First-principles data

When one Ag atom replacing an N atom in the topmost plane of the TiN(100) surface (optimized geometry has Ag off its nominal site) is calculated with RPBE on rescaled rev-vdW-DF2 geometries (remark: the same calculation in rev-vdW-DF2 missed its lab check on pure metals), the ΔE_sub for Ag replacing N, bulk Ag and gas-phase NH₃ − 3/2 H₂ references is 1.59 eV and the segregation energy relative to the equivalent site 4.3 Å below the surface (negative if this site is favored) is -5.82 eV.